crystal; symmetry; case; method; remark; result; lab value
MgB4; Pnma; -; HSE06 + spin-orbit coupling; -; "undoped carriers of each sign (600 K) 7.9e+16 per cm³; undoped carriers of each sign (900 K) 1.3e+18 per cm³"; -
GdCuO₂; R-3m; -; r2SCAN meta-GGA; -; "highest phonon frequency 726 cm-1; highest longitudinal phonon frequency at gamma 696 cm-1; mean phonon frequency 284 cm-1; Debye temperature of the mean phonon frequency 545 K; widest phonon gap 145 cm-1; zero point energy 52.8 meV/atom"; -
Sr6ScGa(BO3)6; R-3; holes; HSE06 + spin-orbit coupling; The holes are so heavy that they may hop rather than move in bands, which the calculation assumes; "Seebeck coefficient at 600 K (doping 1e+18 per cm³) 856 μV/K; Seebeck coefficient at 600 K (doping 1e+19 per cm³) 657 μV/K; Seebeck coefficient at 600 K (doping 1e+20 per cm³) 459 μV/K; Seebeck coefficient at 600 K (doping 1e+21 per cm³) 260 μV/K"; -
SrCa₂F₆; I4/mmm; mobile holes (h⁺); HSE06 + spin-orbit coupling; -; "Seebeck coefficient at 900 K (doping 1e+18 per cm³) 926 μV/K; Seebeck coefficient at 900 K (doping 1e+19 per cm³) 727 μV/K; Seebeck coefficient at 900 K (doping 1e+20 per cm³) 529 μV/K; Seebeck coefficient at 900 K (doping 1e+21 per cm³) 333 μV/K"; -
ordered Mg₀.₇₅Hg₀.₂₅Se; Pmn2₁; -; r2SCAN+rVV10; -; isochoric specific heat at 298 K 0.315 J/(g K); -
Ag₃SF; R3; -; r2SCAN meta-GGA; -; "powder d 22.2 pm/V; largest d with pump and harmonic polarised alike 33.7 pm/V; Miller ratio 0.134 pm/V"; -
ScIr₃B₄; P6₃/m; electron transport; HSE06 + spin-orbit coupling; -; "Seebeck coefficient at 600 K (doping 1e+18 per cm³) 38 μV/K; Seebeck coefficient at 600 K (doping 1e+19 per cm³) 38 μV/K; Seebeck coefficient at 600 K (doping 1e+20 per cm³) 36 μV/K; Seebeck coefficient at 600 K (doping 1e+21 per cm³) -29 μV/K"; -
hexagonal barium titanium oxide; P6₃/mmc; -; r2SCAN meta-GGA; -; calculated band gap 2.24 eV; BaTiO3 (P4mm): band gap 3.1 eV (bulk)
strontium monoaluminate; P6₁22; -; HSE06 hybrid DFT; -; "electronic permittivity 2.69; refractive index 1.64; birefringence 0.004; reflectance below the gap 0.059; electronic polarisability 8.23 Å³ per formula unit"; SrAl2O4 (P21): refractive index 1.649 (at 589 nm, least principal value)
Ca₂P₂S₆; P2₁/c; at 600 K; r2SCAN meta-GGA; -; "lattice thermal conductivity within one 100 nm grain (a) 0.74 W/(m K); lattice thermal conductivity within one 100 nm grain (b) 0.74 W/(m K); lattice thermal conductivity within one 100 nm grain (c) 0.70 W/(m K)"; -
betaII-lithium zinc orthosilicate; -; -; r2SCAN meta-GGA; without LO-TO splitting; highest zone-center phonon 926 cm⁻¹; -
ordered W₀.₅Mo₀.₅Te₁.₅Se₀.₅; P3m1; at 600 K; r2SCAN+rVV10; -; "cubic forces at classical thermal displacements percent of harmonic 19; four phonon percent of heat carrying phonons scattering 5; tunnelling percent of conductivity 1"; -